DFT results

crystal; case; method; remark; separation between the Al under attack and the departing O [angstrom]; Al···H separation of the attacked centre and the guest molecule's attacking atom [angstrom]; interatomic distance between the reacting molecule's attacking H and the migrating H [angstrom]; O(leaving)–H(transferred) distance [angstrom]
vitreous Al2O3; reaction Al-O + H2 → Al-H + H-O of one molecule with one Al-O bond, at one 1.78 Å bond picked as typical, with the attacked Al bonded to 5 O, and the leaving O to 3 Al at angles of 129° and 136° to the bond, at the transition state; r²SCAN+rVV10; "a learned potential made the glass; other bonds change too; the attacked bond doesn't fully break; a higher saddle may lie on the way"; 1.86; 1.90; 1.52; 0.99